DFT results

Ba₀.₅Pb₀.₅Hf₀.₇₅Sn₀.₂₅O₃–SrHfO₃ heterointerface, coherently strained to (001)-oriented BaSnO₃ by a dielectric-dependent hybrid + spin-orbit coupling => valence band offset (first layer relative to the second layer) 0.571 eV, calculated band gap Eg of the first layer 4.511 eV, calculated band gap Eg of the second layer 6.383 eV
CrPd/a-ZrO₂ gate stack by r2SCAN with HSE06 band edges (remark: a learned potential made the glass; doubtful) => p-type Schottky barrier height 3.601 eV
film of cubic LaCd(110) on hexagonal WC(101̄0) by r2SCAN+rVV10 => W_sep 3.07 J m⁻², shortest interfacial contact distance 2.49 Å, contact potential Vc -2.13 eV
film of cubic VN(100) on tetragonal TaO₂(100) by r2SCAN+rVV10 => shortest interfacial contact distance 1.93 Å, contact potential Vc -0.54 eV
CoAl(110) in contact with rhombohedral perovskite-type LaAlO₃(112̄0) by r2SCAN+rVV10 with HSE06 band edges => n-type Schottky barrier height 1.57 eV
single-layer TiS₃ on a Sn(100) electrode by r2SCAN+rVV10 => ideal work of separation (unrelaxed) 0.429 J m⁻², interlayer distance 3.309 Å, work function Φ of the contact 4.200 eV, vacuum level (VL) shift due to the added sheet 0.770 eV
P63/mmc Nb2GaC(0001) on Cmcm TiSi2(001) by r2SCAN+rVV10 => W_sep 4.42 J m⁻², shortest interfacial contact distance 2.57 Å, contact potential Vc 0.12 eV
Si(100) covered by ZrSi₂, with Pt segregation by DFT-r2SCAN => interfacial energy γ 0.57 J m⁻²
film of tetragonal YB₄(100) on orthorhombic HfGeTe₄(010) by r2SCAN+rVV10 (remark: this method failed a lab check: work of separation) => W_sep 1.18 J m⁻²
film of tetragonal NbP(101) on cubic Mg₂GeO₄(110) by r2SCAN+rVV10 (remark: this method failed a lab check: work of separation) => W_sep 2.11 J m⁻²
In₀.₉₃₇₅Ga₀.₀₆₂₅As₀.₈₇₅Sb₀.₁₂₅–Hg₀.₃₁₂₅Cd₀.₅₆₂₅Mg₀.₁₂₅Se heterointerface, coherently strained to (110)-oriented InP₀.₅Sb₀.₅ by HSE06 + spin-orbit coupling (remark: a layer has next to no gap) => valence band offset (first layer relative to the second layer) 0.771 eV, calculated band gap Eg of the first layer -0.032 eV, calculated band gap Eg of the second layer 0.906 eV
single-layer PtSe₂ on a Sb(0001) electrode by r2SCAN+rVV10 with HSE06 band edges (remark: this method failed a lab check: a barrier's change between two contacts, against spectra) => n-type Schottky barrier height 0.414 eV, p-type Schottky barrier height 1.327 eV
film of cubic ScAuSn(110) on orthorhombic Ba₂ZnAs₂(010) by r2SCAN+rVV10 => W_sep 0.74 J m⁻², shortest interfacial contact distance 2.70 Å, interface dipole Δ 2.31 eV
Gd on AlGaSb2(001) by r2SCAN with HSE06 band edges (remark: this method failed a lab check: a barrier's change between two contacts on one III–V crystal; this method failed a lab check: a barrier's change between two nitrides or other such compounds on Si or Ge; 4f levels left out) => n-type Schottky barrier height 0.02 eV, p-type Schottky barrier height 0.83 eV
Pt(111) on BaO-ended BaZrO3(001) (cubic perovskite structure) by r2SCAN+rVV10 with HSE06 band edges => n-type Schottky barrier height 2.81 eV
GaN/Al0.4375Ga0.5625N on GaN(10−10) by HSE06 + spin-orbit coupling => conduction band offset (second layer relative to the first layer) 0.424 eV, calculated band gap Eg of the first layer 3.222 eV, calculated band gap Eg of the second layer 3.911 eV